- copper gold selenide (CuAuSe₄) [#11]: r²SCAN dNN(Cu–Se) 2.40 Å, dNN(Se–Se) 2.41 Å, dNN(Au–Se) 2.50 Å
- glaserite-type Ru₂NaRb₃O₈: r²SCAN dNN(Ru–O) 1.74 Å, dNN(Na–O) 2.41 Å, dNN(Rb–O) 2.72 Å
- YbAg intermetallic [#221]: r²SCAN dNN(Yb–Ag) 3.13 Å
- K₂Zn(H₂P₂O₇)₂·2H₂O [#2]: r²SCAN dNN(H–O) 0.98 Å, dNN(P–O) 1.50 Å, dNN(Zn–O) 2.08 Å, dNN(K–O) 2.77 Å
- Bi₂PrO₄Br [#123]: r²SCAN dNN(Bi–O) 2.25 Å, dNN(Pr–O) 2.48 Å, dNN(Bi–Br) 3.52 Å
- copper fluoride (Cu₂F₅) [#15]: r²SCAN dNN(Cu–F) 1.86 Å
- yttrium carbide (Y₄C₃) [#220]: r²SCAN dNN(Y–C) 2.43 Å
- copper palladium fluoride (CuPdF₄) [#14]: r2SCAN+rVV10 dNN(Cu–F) 1.87 Å, dNN(Pd–F) 1.97 Å